First-principles data

Compound; Symmetry; System; Method; Sc–N nearest-neighbour bond length for charge +1 [Å]; off-center displacement of Sc (charge state +1) [Å]; Sc–N nearest-neighbour bond length for charge 0 [Å]; off-center displacement of Sc (charge state 0) [Å]
cubic BN; F-43m; boron-site scandium (ScB); DD-RSH-CAM; 1.86; 0.16; 1.87; 0.02